Relaxed structures from a DFT study of these cases, among others:
- the reaction O(surface) + 2 HF(g) → 2 F(surface) + H2O(g) on initially bare amorphous Al2O3, after replacing 0.9 O per nm² by 2 F each
- the reaction O(surface) + F2(g) → 2 F(surface) + 1/2 O2(g) on initially bare amorphous Al2O3, after replacing 0.9 O per nm² by 2 F each
- the reaction O(surface) + 2 HF(g) → 2 F(surface) + H2O(g) on initially bare amorphous Al2O3, after replacing 2.7 O per nm² by 2 F each
- the reaction O(surface) + F2(g) → 2 F(surface) + 1/2 O2(g) on initially bare amorphous Al2O3, after replacing 2.7 O per nm² by 2 F each
- the removal of one surface atom as AlF3(g) on initially bare amorphous Al2O3, after replacing 2.7 O per nm² by 2 F each
- initially bare amorphous Al2O3, after replacing 5.4 O per nm² by 2 F each
- the reaction O(surface) + 2 HF(g) → 2 F(surface) + H2O(g) on initially bare amorphous Al2O3, after replacing 7.2 O per nm² by 2 F each
- the reaction O(surface) + F2(g) → 2 F(surface) + 1/2 O2(g) on initially bare amorphous Al2O3, after replacing 7.2 O per nm² by 2 F each

They can include metastable forms and reference structures, such as a clean host or a free molecule. Learned potentials proposed many of the starting structures, and made any amorphous part.

The surface at one coverage (Al36F2H6O56), relaxed in r2SCAN+rVV10 with the first 52 atoms held:
100
Lattice="10.3634 0 0 -0.0736 10.699 0 0 0 30" pbc="T T F"
H 0.559 4.656 2
H 9.607 0.713 2.199
H 5.632 10.403 2.731
O 0.467 5.129 2.829
O 9.748 10.666 2.761
H 9.216 6.821 3.071
O 5.081 10.394 3.52
H 5.85 3.325 3.611
H 1.074 0.032 3.696
O 8.667 6.339 3.703
O 9.895 2.857 3.856
O 7.309 9.059 3.923
O 7.394 1.112 4.008
O 5.21 2.731 4.013
O 2.407 3.369 4.13
Al 9.449 4.684 4.081
Al 1.776 5.05 4.104
O 2.843 6.349 4.106
Al 8.641 10.293 4.097
O 1.708 0.529 4.281
Al 1.059 2.227 4.485
Al 5.694 1.061 4.626
O 7.882 4.029 4.639
O 9.609 8.793 4.656
Al 8.473 2.212 4.85
Al 5.698 9.097 4.78
Al 8.071 7.672 4.858
O 3.776 9.044 5.201
Al 3.864 3.176 5.336
O 0.419 4.942 5.326
O 9.387 0.712 5.424
Al 3.141 7.388 5.432
O 4.031 1.361 5.509
O 6.329 7.542 5.528
Al 2.936 10.63 5.5
O 5.972 10.427 5.972
Al 6.879 4.149 6.114
O 0.801 2.328 6.245
O 5.134 4.168 6.174
Al 10.305 8.272 6.16
O 1.593 7.613 6.329
O 9.011 7.104 6.36
O 7.605 2.534 6.503
O 2.728 4.054 6.619
Al 0.226 0.58 6.739
O 4.096 6.629 6.674
Al 0.954 4.024 6.781
O 1.936 10.629 6.955
O 7.274 5.504 7.122
Al 5.875 6.843 7.183
O 9.971 9.604 7.252
Al 4.009 4.947 7.604
Al 8.897 5.951 7.719
Al 5.965 10.147 7.718
Al 8.154 1.842 8.032
O 10.102 4.595 7.953
Al 1.925 7.266 8.059
O 9.846 1.365 8.162
O 6.306 8.379 8.178
F 4.371 3.276 8.411
O 7.296 0.389 8.605
O 2.454 5.671 8.565
O 5.218 5.778 8.649
O 4.464 10.577 8.578
O 0.202 7.458 8.738
Al 2.59 10.391 8.659
O 2.768 8.54 8.87
Al 10.048 9.178 8.937
O 2.364 1.5 9.329
O 7.808 2.913 9.379
O 0.943 10.237 9.442
O 8.707 5.926 9.527
Al 0.546 1.241 9.656
Al 3.562 2.64 9.817
Al 9.897 4.439 9.826
Al 6.894 8.347 9.884
O 8.566 9.012 9.907
O 0.189 2.875 10.248
Al 2.413 5.482 10.342
Al 4.87 0.002 10.373
Al 7.894 0.081 10.436
Al 5.072 5.807 10.398
O 4.963 1.795 10.492
Al 6.435 2.804 10.592
O 3.446 4.153 10.637
O 0.716 5.472 10.644
Al 10.246 7.027 10.618
Al 2.719 8.385 10.707
O 6.304 9.83 10.694
O 9.504 0.746 10.755
O 6.487 6.915 10.777
O 3.576 6.749 10.88
Al 8.947 2.437 11.038
O 6.176 4.502 11.018
Al 7.704 5.56 11.026
O 3.458 9.903 11.037
O 1.106 8.051 11.213
O 8.778 4.18 11.387
O 7.385 1.62 11.488
F 8.913 6.792 11.805

The surface at one coverage (Al36F6H6O54), relaxed in r2SCAN+rVV10 with the first 52 atoms held:
102
Lattice="10.3634 0 0 -0.0736 10.699 0 0 0 30" pbc="T T F"
H 0.559 4.656 2
H 9.607 0.713 2.199
H 5.632 10.403 2.731
O 0.467 5.129 2.829
O 9.748 10.666 2.761
H 9.216 6.821 3.071
O 5.081 10.394 3.52
H 5.85 3.325 3.611
H 1.074 0.032 3.696
O 8.667 6.339 3.703
O 9.895 2.857 3.856
O 7.309 9.059 3.923
O 7.394 1.112 4.008
O 5.21 2.731 4.013
O 2.407 3.369 4.13
Al 9.449 4.684 4.081
Al 1.776 5.05 4.104
O 2.843 6.349 4.106
Al 8.641 10.293 4.097
O 1.708 0.529 4.281
Al 1.059 2.227 4.485
Al 5.694 1.061 4.626
O 7.882 4.029 4.639
O 9.609 8.793 4.656
Al 8.473 2.212 4.85
Al 5.698 9.097 4.78
Al 8.071 7.672 4.858
O 3.776 9.044 5.201
Al 3.864 3.176 5.336
O 0.419 4.942 5.326
O 9.387 0.712 5.424
Al 3.141 7.388 5.432
O 4.031 1.361 5.509
O 6.329 7.542 5.528
Al 2.936 10.63 5.5
O 5.972 10.427 5.972
Al 6.879 4.149 6.114
O 0.801 2.328 6.245
O 5.134 4.168 6.174
Al 10.305 8.272 6.16
O 1.593 7.613 6.329
O 9.011 7.104 6.36
O 7.605 2.534 6.503
O 2.728 4.054 6.619
Al 0.226 0.58 6.739
O 4.096 6.629 6.674
Al 0.954 4.024 6.781
O 1.936 10.629 6.955
O 7.274 5.504 7.122
Al 5.875 6.843 7.183
O 9.971 9.604 7.252
Al 4.009 4.947 7.604
Al 8.883 5.901 7.697
Al 6.006 10.187 7.73
O 10.045 4.502 7.924
Al 1.988 7.257 8.034
Al 8.211 1.949 8.057
O 9.886 1.357 8.226
O 6.301 8.402 8.175
F 4.38 3.249 8.38
O 2.439 5.646 8.541
O 7.338 0.487 8.614
O 5.205 5.78 8.65
O 4.491 10.614 8.595
Al 2.628 10.415 8.652
O 0.306 7.505 8.759
O 2.837 8.532 8.85
Al 10.076 9.197 8.922
O 7.908 3.204 9.261
O 2.386 1.511 9.421
O 8.726 5.958 9.48
O 1.011 10.2 9.452
Al 0.554 1.212 9.745
Al 3.671 2.613 9.833
Al 9.554 4.233 9.788
O 8.582 8.97 9.825
Al 6.907 8.316 9.881
Al 2.33 5.37 10.305
Al 4.943 0.022 10.395
Al 7.986 0.073 10.391
Al 5.057 5.738 10.403
Al 10.08 6.835 10.381
O 5.125 1.818 10.475
O 0.004 2.777 10.477
Al 6.644 2.883 10.557
O 3.486 4.144 10.601
O 0.617 5.344 10.557
Al 2.865 8.332 10.634
O 6.381 9.852 10.668
O 6.393 6.954 10.817
O 9.656 0.454 10.902
O 3.489 6.677 10.862
O 3.542 9.846 11.046
O 6.189 4.5 11.069
F 1.151 7.926 11.123
O 7.6 1.657 11.373
F 8.685 4.372 11.496
Al 9.324 2.002 11.746
Al 7.467 5.739 11.687
F 8.979 6.931 11.748
F 9.765 2.231 13.306
F 7.167 5.809 13.308

The surface at one coverage (Al36F6H6O54), relaxed in r2SCAN+rVV10 with the first 52 atoms held:
102
Lattice="10.3634 0 0 -0.0736 10.699 0 0 0 30" pbc="T T F"
H 0.559 4.656 2
H 9.607 0.713 2.199
H 5.632 10.403 2.731
O 0.467 5.129 2.829
O 9.748 10.666 2.761
H 9.216 6.821 3.071
O 5.081 10.394 3.52
H 5.85 3.325 3.611
H 1.074 0.032 3.696
O 8.667 6.339 3.703
O 9.895 2.857 3.856
O 7.309 9.059 3.923
O 7.394 1.112 4.008
O 5.21 2.731 4.013
O 2.407 3.369 4.13
Al 9.449 4.684 4.081
Al 1.776 5.05 4.104
O 2.843 6.349 4.106
Al 8.641 10.293 4.097
O 1.708 0.529 4.281
Al 1.059 2.227 4.485
Al 5.694 1.061 4.626
O 7.882 4.029 4.639
O 9.609 8.793 4.656
Al 8.473 2.212 4.85
Al 5.698 9.097 4.78
Al 8.071 7.672 4.858
O 3.776 9.044 5.201
Al 3.864 3.176 5.336
O 0.419 4.942 5.326
O 9.387 0.712 5.424
Al 3.141 7.388 5.432
O 4.031 1.361 5.509
O 6.329 7.542 5.528
Al 2.936 10.63 5.5
O 5.972 10.427 5.972
Al 6.879 4.149 6.114
O 0.801 2.328 6.245
O 5.134 4.168 6.174
Al 10.305 8.272 6.16
O 1.593 7.613 6.329
O 9.011 7.104 6.36
O 7.605 2.534 6.503
O 2.728 4.054 6.619
Al 0.226 0.58 6.739
O 4.096 6.629 6.674
Al 0.954 4.024 6.781
O 1.936 10.629 6.955
O 7.274 5.504 7.122
Al 5.875 6.843 7.183
O 9.971 9.604 7.252
Al 4.009 4.947 7.604
Al 8.888 5.907 7.691
Al 5.895 10.178 7.729
O 10.077 4.535 7.939
Al 2.002 7.228 8.042
Al 8.131 1.872 8.074
O 9.858 1.353 8.222
O 6.395 8.412 8.154
F 4.345 3.331 8.372
O 4.383 10.568 8.415
O 2.467 5.618 8.557
O 5.211 5.827 8.642
Al 2.678 10.398 8.629
O 7.131 0.516 8.695
O 0.31 7.429 8.676
Al 10.098 9.158 8.92
O 2.71 8.533 9.005
O 7.989 3.267 9.137
O 2.482 1.443 9.32
O 8.63 5.892 9.518
Al 0.716 1.338 9.559
O 0.864 10.284 9.617
Al 3.819 2.499 9.799
Al 9.585 4.174 9.757
Al 7.073 8.418 9.827
O 8.839 8.525 9.947
O 5.476 2.107 10.248
Al 2.271 5.181 10.29
Al 9.994 6.923 10.347
Al 5.094 5.959 10.37
Al 6.487 0.68 10.522
O -0.01 2.604 10.513
O 0.531 5.333 10.497
Al 6.9 3.188 10.569
O 3.16 3.802 10.673
O 6.472 7.057 10.758
Al 2.777 8.146 10.754
O 6.293 9.662 10.757
O 3.439 6.49 10.871
O 6.134 4.692 11.061
Al 7.643 5.725 11.12
F 1.046 7.838 11.161
O 7.73 1.697 11.295
O 8.522 4.143 11.426
O 3.576 9.294 11.654
F 8.949 6.712 11.849
Al 9.177 2.526 11.865
Al 5.169 9.557 12.18
F 5.501 0.562 12.305
F 9.792 2.139 13.33
F 5.783 8.636 13.402

The surface at one coverage (Al36F12H6O51), relaxed in r2SCAN+rVV10 with the first 52 atoms held:
105
Lattice="10.3634 0 0 -0.0736 10.699 0 0 0 30" pbc="T T F"
H 0.559 4.656 2
H 9.607 0.713 2.199
H 5.632 10.403 2.731
O 0.467 5.129 2.829
O 9.748 10.666 2.761
H 9.216 6.821 3.071
O 5.081 10.394 3.52
H 5.85 3.325 3.611
H 1.074 0.032 3.696
O 8.667 6.339 3.703
O 9.895 2.857 3.856
O 7.309 9.059 3.923
O 7.394 1.112 4.008
O 5.21 2.731 4.013
O 2.407 3.369 4.13
Al 9.449 4.684 4.081
Al 1.776 5.05 4.104
O 2.843 6.349 4.106
Al 8.641 10.293 4.097
O 1.708 0.529 4.281
Al 1.059 2.227 4.485
Al 5.694 1.061 4.626
O 7.882 4.029 4.639
O 9.609 8.793 4.656
Al 8.473 2.212 4.85
Al 5.698 9.097 4.78
Al 8.071 7.672 4.858
O 3.776 9.044 5.201
Al 3.864 3.176 5.336
O 0.419 4.942 5.326
O 9.387 0.712 5.424
Al 3.141 7.388 5.432
O 4.031 1.361 5.509
O 6.329 7.542 5.528
Al 2.936 10.63 5.5
O 5.972 10.427 5.972
Al 6.879 4.149 6.114
O 0.801 2.328 6.245
O 5.134 4.168 6.174
Al 10.305 8.272 6.16
O 1.593 7.613 6.329
O 9.011 7.104 6.36
O 7.605 2.534 6.503
O 2.728 4.054 6.619
Al 0.226 0.58 6.739
O 4.096 6.629 6.674
Al 0.954 4.024 6.781
O 1.936 10.629 6.955
O 7.274 5.504 7.122
Al 5.875 6.843 7.183
O 9.971 9.604 7.252
Al 4.009 4.947 7.604
Al 8.88 5.911 7.679
Al 5.849 10.131 7.726
O 10.043 4.519 7.895
Al 2.045 7.242 8.034
Al 8.236 2.005 8.058
F 7.212 0.549 8.25
O 6.373 8.459 8.207
O 9.833 1.292 8.267
F 4.322 3.398 8.514
O 2.498 5.635 8.572
O 5.243 5.854 8.622
Al 2.609 10.521 8.624
O 0.404 7.511 8.704
O 4.464 10.601 8.759
O 2.864 8.56 8.897
Al 10.178 9.199 8.921
O 2.329 1.632 9.048
O 7.967 3.208 9.276
O 8.705 5.956 9.447
O 1.028 10.28 9.518
Al 0.655 1.347 9.695
Al 9.619 4.355 9.754
Al 3.665 2.471 9.928
Al 7.125 8.487 9.911
O 8.896 8.603 9.938
O 5.415 1.95 10.256
Al 2.31 5.223 10.329
Al 9.964 6.986 10.317
O 0.052 2.891 10.374
Al 5.245 5.932 10.354
O 0.588 5.489 10.507
Al 5.01 0.19 10.631
Al 6.775 3.007 10.597
Al 2.941 8.117 10.604
O 6.584 10.057 10.556
O 3.115 3.823 10.794
O 3.578 6.507 10.847
O 6.513 7.12 10.835
O 6.251 4.635 11.049
F 3.433 0.887 11.065
F 1.298 7.994 11.16
F 4.067 9.263 11.207
F 10.184 0.754 11.303
F 8.724 4.358 11.509
O 7.796 1.897 11.648
Al 9.534 2.344 11.84
Al 7.519 5.825 11.761
F 9.031 6.836 11.833
Al 7.278 0.239 12.009
F 5.597 0.428 12.431
F 8.182 10.079 12.992
F 10.055 2.668 13.353
F 7.135 5.819 13.361

The surface at one coverage (Al36F12H6O51), relaxed in r2SCAN+rVV10 with the first 52 atoms held:
105
Lattice="10.3634 0 0 -0.0736 10.699 0 0 0 30" pbc="T T F"
H 0.559 4.656 2
H 9.607 0.713 2.199
H 5.632 10.403 2.731
O 0.467 5.129 2.829
O 9.748 10.666 2.761
H 9.216 6.821 3.071
O 5.081 10.394 3.52
H 5.85 3.325 3.611
H 1.074 0.032 3.696
O 8.667 6.339 3.703
O 9.895 2.857 3.856
O 7.309 9.059 3.923
O 7.394 1.112 4.008
O 5.21 2.731 4.013
O 2.407 3.369 4.13
Al 9.449 4.684 4.081
Al 1.776 5.05 4.104
O 2.843 6.349 4.106
Al 8.641 10.293 4.097
O 1.708 0.529 4.281
Al 1.059 2.227 4.485
Al 5.694 1.061 4.626
O 7.882 4.029 4.639
O 9.609 8.793 4.656
Al 8.473 2.212 4.85
Al 5.698 9.097 4.78
Al 8.071 7.672 4.858
O 3.776 9.044 5.201
Al 3.864 3.176 5.336
O 0.419 4.942 5.326
O 9.387 0.712 5.424
Al 3.141 7.388 5.432
O 4.031 1.361 5.509
O 6.329 7.542 5.528
Al 2.936 10.63 5.5
O 5.972 10.427 5.972
Al 6.879 4.149 6.114
O 0.801 2.328 6.245
O 5.134 4.168 6.174
Al 10.305 8.272 6.16
O 1.593 7.613 6.329
O 9.011 7.104 6.36
O 7.605 2.534 6.503
O 2.728 4.054 6.619
Al 0.226 0.58 6.739
O 4.096 6.629 6.674
Al 0.954 4.024 6.781
O 1.936 10.629 6.955
O 7.274 5.504 7.122
Al 5.875 6.843 7.183
O 9.971 9.604 7.252
Al 4.009 4.947 7.604
Al 8.883 5.947 7.683
Al 5.831 10.145 7.699
O 10.075 4.635 7.87
Al 8.173 1.802 7.997
Al 1.978 7.234 8.055
O 6.368 8.426 8.158
O 9.832 1.259 8.269
F 4.39 3.232 8.352
O 4.397 10.64 8.509
O 7.02 0.602 8.582
O 2.472 5.625 8.551
O 5.208 5.789 8.655
O 0.288 7.447 8.686
Al 2.65 10.393 8.675
Al 10.082 9.162 8.919
F 8.225 3.192 9.013
O 2.739 8.529 8.981
O 2.445 1.391 9.403
O 8.653 5.868 9.495
F 0.651 3.107 9.614
O 0.898 10.234 9.583
Al 0.663 1.29 9.691
Al 9.747 4.338 9.725
Al 3.73 2.49 9.764
Al 7.033 8.415 9.871
O 8.809 8.546 9.956
Al 6.286 0.69 10.235
Al 2.32 5.257 10.301
Al 5.086 5.957 10.399
Al 9.957 6.987 10.402
O 0.599 5.471 10.529
O 5.205 2.011 10.622
O 3.324 3.918 10.628
O 6.535 6.96 10.671
O 6.193 9.712 10.707
Al 2.755 8.22 10.758
O 3.447 6.574 10.875
F 7.763 1.288 11.006
Al 7.642 5.513 11.064
F 10.109 1.543 11.163
O 8.752 4.028 11.238
F 1.017 7.934 11.174
O 6.023 4.692 11.269
O 3.527 9.45 11.576
F 8.887 6.612 11.834
Al 5.443 3.18 11.999
Al 8.659 2.467 12.069
Al 5.114 9.582 12.204
F 5.572 0.451 12.7
F 6.986 2.782 12.733
F 5.645 8.329 13.141
F 4.337 3.248 13.201
F 9.37 2.177 13.516

The surface at one coverage (Al36F16H6O49), relaxed in r2SCAN+rVV10 with the first 52 atoms held:
107
Lattice="10.3634 0 0 -0.0736 10.699 0 0 0 30" pbc="T T F"
H 0.559 4.656 2
H 9.607 0.713 2.199
H 5.632 10.403 2.731
O 0.467 5.129 2.829
O 9.748 10.666 2.761
H 9.216 6.821 3.071
O 5.081 10.394 3.52
H 5.85 3.325 3.611
H 1.074 0.032 3.696
O 8.667 6.339 3.703
O 9.895 2.857 3.856
O 7.309 9.059 3.923
O 7.394 1.112 4.008
O 5.21 2.731 4.013
O 2.407 3.369 4.13
Al 9.449 4.684 4.081
Al 1.776 5.05 4.104
O 2.843 6.349 4.106
Al 8.641 10.293 4.097
O 1.708 0.529 4.281
Al 1.059 2.227 4.485
Al 5.694 1.061 4.626
O 7.882 4.029 4.639
O 9.609 8.793 4.656
Al 8.473 2.212 4.85
Al 5.698 9.097 4.78
Al 8.071 7.672 4.858
O 3.776 9.044 5.201
Al 3.864 3.176 5.336
O 0.419 4.942 5.326
O 9.387 0.712 5.424
Al 3.141 7.388 5.432
O 4.031 1.361 5.509
O 6.329 7.542 5.528
Al 2.936 10.63 5.5
O 5.972 10.427 5.972
Al 6.879 4.149 6.114
O 0.801 2.328 6.245
O 5.134 4.168 6.174
Al 10.305 8.272 6.16
O 1.593 7.613 6.329
O 9.011 7.104 6.36
O 7.605 2.534 6.503
O 2.728 4.054 6.619
Al 0.226 0.58 6.739
O 4.096 6.629 6.674
Al 0.954 4.024 6.781
O 1.936 10.629 6.955
O 7.274 5.504 7.122
Al 5.875 6.843 7.183
O 9.971 9.604 7.252
Al 4.009 4.947 7.604
Al 8.967 5.984 7.722
Al 5.994 10.143 7.69
O 10.068 4.545 7.93
Al 8.223 1.845 8.015
F 4.295 10.492 8.043
Al 1.892 7.249 8.068
O 9.887 1.272 8.235
O 5.953 8.411 8.223
O 7.332 0.377 8.518
O 0.155 7.365 8.521
O 5.261 5.819 8.64
Al 2.535 10.419 8.631
O 2.483 5.693 8.655
F 4.123 3.523 8.784
O 2.733 8.561 8.885
Al 9.996 9.015 8.885
O 2.264 1.442 9.205
O 8.091 3.067 9.257
O 8.558 5.832 9.484
O 0.925 10.024 9.563
F 4.959 1.408 9.684
Al 9.482 4.223 9.71
Al 0.503 1.14 9.791
O 8.502 8.827 9.845
Al 3.497 2.401 10.004
Al 5.53 8.336 9.994
F 0.196 2.849 10.084
Al 5.574 5.486 10.315
Al 7.679 10.627 10.289
Al 2.23 5.478 10.385
F 0.472 5.124 10.544
Al 8.203 7.2 10.468
O 6.058 9.873 10.542
F 3.251 10.299 10.579
F 2.525 3.742 10.691
O 6.47 7.015 10.728
Al 2.342 8.753 10.693
O 9.408 0.4 10.803
Al 7.314 2.985 10.856
O 5.997 4.02 10.99
F 3.942 5.657 10.977
F 4.103 8.126 10.967
O 1.802 7.051 11.114
O 6.977 1.334 11.272
Al 5.307 0.616 11.386
F 8.71 3.917 11.437
F 1.211 1.134 11.636
F 4.001 1.933 11.648
F 9.311 7.193 11.851
O 1.036 9.153 12.04
Al 0.03 10.616 12.161
Al 0.65 7.471 12.372
F 4.904 10.588 12.842
F 9.601 10.576 13.597
F 0.742 6.711 13.811

The surface at one coverage (Al36F16H6O49), relaxed in r2SCAN+rVV10 with the first 52 atoms held:
107
Lattice="10.3634 0 0 -0.0736 10.699 0 0 0 30" pbc="T T F"
H 0.559 4.656 2
H 9.607 0.713 2.199
H 5.632 10.403 2.731
O 0.467 5.129 2.829
O 9.748 10.666 2.761
H 9.216 6.821 3.071
O 5.081 10.394 3.52
H 5.85 3.325 3.611
H 1.074 0.032 3.696
O 8.667 6.339 3.703
O 9.895 2.857 3.856
O 7.309 9.059 3.923
O 7.394 1.112 4.008
O 5.21 2.731 4.013
O 2.407 3.369 4.13
Al 9.449 4.684 4.081
Al 1.776 5.05 4.104
O 2.843 6.349 4.106
Al 8.641 10.293 4.097
O 1.708 0.529 4.281
Al 1.059 2.227 4.485
Al 5.694 1.061 4.626
O 7.882 4.029 4.639
O 9.609 8.793 4.656
Al 8.473 2.212 4.85
Al 5.698 9.097 4.78
Al 8.071 7.672 4.858
O 3.776 9.044 5.201
Al 3.864 3.176 5.336
O 0.419 4.942 5.326
O 9.387 0.712 5.424
Al 3.141 7.388 5.432
O 4.031 1.361 5.509
O 6.329 7.542 5.528
Al 2.936 10.63 5.5
O 5.972 10.427 5.972
Al 6.879 4.149 6.114
O 0.801 2.328 6.245
O 5.134 4.168 6.174
Al 10.305 8.272 6.16
O 1.593 7.613 6.329
O 9.011 7.104 6.36
O 7.605 2.534 6.503
O 2.728 4.054 6.619
Al 0.226 0.58 6.739
O 4.096 6.629 6.674
Al 0.954 4.024 6.781
O 1.936 10.629 6.955
O 7.274 5.504 7.122
Al 5.875 6.843 7.183
O 9.971 9.604 7.252
Al 4.009 4.947 7.604
Al 8.878 5.938 7.682
Al 5.86 10.146 7.687
O 10.107 4.665 7.882
Al 8.174 1.817 8.006
Al 1.982 7.201 8.014
O 6.363 8.439 8.156
O 9.829 1.273 8.251
F 4.361 3.265 8.401
O 7.021 0.607 8.53
F 2.918 8.587 8.49
O 2.508 5.652 8.58
O 5.204 5.819 8.664
O 0.386 7.492 8.721
O 4.531 10.688 8.735
Al 10.117 9.168 8.914
Al 2.708 10.41 8.904
F 8.234 3.237 8.974
O 2.438 1.442 9.455
O 8.667 5.905 9.487
O 0.934 10.249 9.526
Al 0.636 1.298 9.663
F 0.632 3.112 9.653
Al 9.749 4.366 9.745
Al 3.655 2.602 9.836
Al 7.075 8.437 9.853
O 8.841 8.555 9.936
Al 6.02 0.66 10.064
Al 2.316 5.389 10.349
Al 5.069 6.024 10.41
O 0.593 5.489 10.549
Al 9.998 7.032 10.451
O 5.075 2.014 10.699
O 3.323 4.048 10.678
O 6.537 7.01 10.685
F 3.078 9.599 10.741
O 6.273 9.748 10.725
F 7.551 1.371 10.898
O 3.441 6.694 10.924
F 9.963 1.468 11.055
Al 7.642 5.539 11.06
O 8.716 4.03 11.221
F 1.018 7.958 11.158
O 6.006 4.741 11.265
F 8.885 6.618 11.834
Al 2.851 8.191 11.774
Al 8.537 2.429 11.982
Al 5.397 3.241 12.009
F 4.57 8.464 12.433
Al 5.95 9.502 12.47
F 6.92 2.809 12.74
F 5.562 0.334 12.907
F 4.306 3.341 13.223
F 7.208 8.722 13.174
F 2.247 8.202 13.304
F 9.266 2.046 13.401

The surface at one coverage (Al36F22H6O46), relaxed in r2SCAN+rVV10 with the first 52 atoms held:
110
Lattice="10.3634 0 0 -0.0736 10.699 0 0 0 30" pbc="T T F"
H 0.559 4.656 2
H 9.607 0.713 2.199
H 5.632 10.403 2.731
O 0.467 5.129 2.829
O 9.748 10.666 2.761
H 9.216 6.821 3.071
O 5.081 10.394 3.52
H 5.85 3.325 3.611
H 1.074 0.032 3.696
O 8.667 6.339 3.703
O 9.895 2.857 3.856
O 7.309 9.059 3.923
O 7.394 1.112 4.008
O 5.21 2.731 4.013
O 2.407 3.369 4.13
Al 9.449 4.684 4.081
Al 1.776 5.05 4.104
O 2.843 6.349 4.106
Al 8.641 10.293 4.097
O 1.708 0.529 4.281
Al 1.059 2.227 4.485
Al 5.694 1.061 4.626
O 7.882 4.029 4.639
O 9.609 8.793 4.656
Al 8.473 2.212 4.85
Al 5.698 9.097 4.78
Al 8.071 7.672 4.858
O 3.776 9.044 5.201
Al 3.864 3.176 5.336
O 0.419 4.942 5.326
O 9.387 0.712 5.424
Al 3.141 7.388 5.432
O 4.031 1.361 5.509
O 6.329 7.542 5.528
Al 2.936 10.63 5.5
O 5.972 10.427 5.972
Al 6.879 4.149 6.114
O 0.801 2.328 6.245
O 5.134 4.168 6.174
Al 10.305 8.272 6.16
O 1.593 7.613 6.329
O 9.011 7.104 6.36
O 7.605 2.534 6.503
O 2.728 4.054 6.619
Al 0.226 0.58 6.739
O 4.096 6.629 6.674
Al 0.954 4.024 6.781
O 1.936 10.629 6.955
O 7.274 5.504 7.122
Al 5.875 6.843 7.183
O 9.971 9.604 7.252
Al 4.009 4.947 7.604
Al 8.982 5.975 7.741
Al 5.948 10.266 7.726
O 10.099 4.541 7.945
Al 8.229 1.819 8.014
Al 1.811 7.246 8.123
O 5.942 8.484 8.143
O 9.944 1.399 8.201
O 0.06 7.296 8.379
O 4.473 0.219 8.49
O 7.445 0.279 8.527
Al 2.711 10.364 8.472
F 4.011 3.239 8.591
O 5.301 5.699 8.636
O 2.552 5.767 8.751
Al 9.742 8.857 8.838
O 2.348 8.743 9.075
O 8.026 3.114 9.17
O 2.243 1.036 9.434
Al 3.981 1.767 9.542
O 8.558 5.754 9.502
F 5.774 2.097 9.734
Al 9.429 4.169 9.719
O 8.105 8.527 9.661
Al 0.462 1.157 9.821
Al 6.151 8.419 9.935
O 9.917 10.243 9.863
F 0.24 2.877 10.084
F 4.423 7.903 10.173
Al 5.611 5.623 10.318
Al 8.092 10.31 10.302
Al 2.346 5.338 10.497
F 0.499 5.187 10.62
Al 7.23 2.718 10.745
F 2.643 3.659 10.651
Al 8.382 6.989 10.704
F 8.345 1.276 10.825
F 10.073 7.718 10.798
O 6.338 9.967 10.813
O 6.593 6.956 10.869
Al 2.83 8.47 10.861
F 6.204 4.176 11.021
F 4.097 5.535 11.113
F 4.119 1.205 11.229
O 2.066 6.958 11.318
F 8.597 3.751 11.386
F 1.56 9.542 11.513
F 0.481 0.963 11.633
F 3.93 9.545 11.749
Al 5.388 0.174 11.988
F 6.391 1.76 12.05
F 8.809 9.842 12.038
F 8.973 6.386 12.25
Al 0.462 6.794 12.24
Al 0.153 10.088 12.521
F 0.256 8.312 13.11
F 0.928 5.59 13.268
F 5.416 10.56 13.59
F 0.453 0.007 14.02
